{"compound": "Si-I", "system": "(Au_Si + Bi_Si) complex, charge +1, spin 3/2, about C3v symmetry, nucleus: Si with 3 Si at 2.34 Å and 1 Bi at 2.62 Å, 4.41 Å from the atom with the most spin, mean of 3 alike", "method": "PBEsol on HSE06 geometries", "remark": "the ground state is unsure; not a gapped ground state in this method; the isotropic part lacks core polarization", "A_iso(²⁹Si) [MHz]": -2.13, "b(²⁹Si) (A∥ = a + 2b) [MHz]": -2.15}
{"compound": "ZrCl4 adsorbed on As-S dimer-terminated GaAs(100)-(2×2)", "system": "adsorbed without dissociation, 0.78/nm²", "method": "HSE06-D3//r²SCAN+rVV10", "remark": "not checked against measurements", "electronic adsorption energy ΔE_ads, exothermic negative [eV]": -1.22}
{"compound": "bare InP(110)", "system": "surface In atom (bonded to 3 P, and to F of the adsorbate; 0.3 Å below the adsorbate-free surface's top heavy atom) beside reacted ClF3 (split into Cl (on In and P), 2 × F (on In) and F (on P)), coverage 0.68 per nm²", "method": "r²SCAN ΔSCF on r²SCAN+rVV10 geometries", "remark": "its lab check passed, but had no case like this; its calibration, in a metal, may not carry over; other products may be lower", "In 3d5/2 binding energy (referenced to the vacuum level of the adsorbate-free surface, calibrated to one measured line) [eV]": 449.36}
{"compound": "indium gallium oxide (amorphous, 1 In per 5 Ga)", "system": "Ga atom (bonded to 4 O; 3.69 Å from the defect) at interstitial H (charge +1; as a hydroxyl; nearest metals Ga at 2.4 Å, Ga at 2.5 Å, In at 2.5 Å, Ga at 2.7 Å and Ga at 3.3 Å)", "method": "LAK on r²SCAN geometries", "remark": "such values missed their lab check; a learned potential made the glass", "⁷¹Ga quadrupole coupling constant (C_Q) [MHz]": 11.6}